Calculated properties

## yttrium scandium nitride YSc$_6$N$_7$ (space group Immm), point defect $\mathrm{As_{N}}$ (site 4 of 4), 1 of 14 replaced
HISS results
computed maximum gap around the Fermi energy: 0.889 eV
computed energy gap between occupied and unoccupied states: 0.889 eV

## Sc2Mo2Cr7Co (space group Cmm2), close pair
TM results
density of electronic states g(E) within roughly 0.4 eV on either side of the Fermi level: 1.015 states/eV per atom

## MgLu2TiO6 (space group R-3)
hybrid DFT (HSE06) results
a-axis length: 5.439 Å
cell parameter along the c axis: 13.40 Å
density ρ: 7.519 g/cm3
mean NN distance: 2.005 Å
smallest interatomic separation: 1.949 Å

## zirconium molybdenum nitride Zr$_3$Mo$_3$N$_4$ (space group R32), point defect $\mathrm{W_{Zr}}$, 1 of 12 replaced
hybrid DFT (HSE06) results
density of electronic states g(E) within roughly 0.4 eV on either side of the Fermi level: 0.391 states/eV per atom

## intermetallic Ti$_3$Cu$_2$Ga (space group P4/mmm), (101) surface, 10.8 Å thick
DFT (r2SCAN) results
vacuum work function: 3.98 eV

## ordered AlP$_{0.125}$As$_{0.625}$Sb$_{0.25}$ (space group Cm), point defect $\mathrm{Vac_{Al}}$ (q = 0) (site 5 of 8), 32-atom supercell, referenced to the pure elements
AM05 results
remark: doubtful: it includes the strain energy of another functional's geometry
ΔE$_f$: 2.46 eV

## Bi2Pd (space group Fm-3m), (110) surface, 9.5 Å film
hybrid DFT (HSE06) results
computed energy gap: 0.00 eV
lab value: bulk Bi2Pd (phase not stated): band gap = 0 eV (a metal, no gap)

## KNbO$_3$ (potassium niobium oxide) (space group P4mm), point defect $\mathrm{Eu_{K}}$, 16.7% Eu-doped
DFT (r2SCAN) results
computed maximum gap around the Fermi energy: 2.133 eV
computed energy gap between occupied and unoccupied states: 0.000 eV

## ZrNi3Ge2 (space group P63/mmc), neutral Ni vacancy (7-fold site), 36-atom cell
DFT-PBEsol results
density of electronic states g(E) within roughly 0.4 eV on either side of the Fermi level: 0.641 states/eV per atom

## BaMnAs2O8 (space group C2/m), (100) surface, 8.1 Å film
r²SCAN+rVV10 results
remark: not the ground state
net spin moment: 0.08 μB/atom

## Ti2WNi (space group Fm-3m), neutral Ni-on-W antisite, 32-atom cell
DFT (r2SCAN) results
density of electronic states g(E) within roughly 0.4 eV on either side of the Fermi level: 0.730 states/eV per atom

## wurtz-stannite Cu$_2$CdSiS$_4$, point defect $\mathrm{Ca_{Cd}}$, 1 of 4 replaced
hybrid DFT (HSE06) results
computed maximum gap around the Fermi energy: 2.458 eV
computed energy gap between occupied and unoccupied states: 2.458 eV
lab value: undoped Cu2CdSiS4 (wurtz-stannite, Pmn21): band gap = 2.45 eV (300 K, indirect)